DFT results

| Compound | Space group | Functional | Computed band gap [eV] |
|---|---|---|---|
| Ge3LaRu | I4mm, No. 107 | r2SCAN | 0.0 |